With rev-vdW-DF2, we obtain for 1,3-CHD on Rh(111) with 7.9 preadsorbed CO per nm² (1.01 nm² cell, chd: 1,3-cyclohexadiene) a nearest-neighbour C_ads–Rh_surf distance of 2.21 angstrom, a nearest-neighbour H_ads–Rh_surf distance of 1.94 angstrom, a max. C-C bond length (adsorbate) of 1.52 angstrom and an internal C-H bond length of the adsorbate of 1.15 angstrom.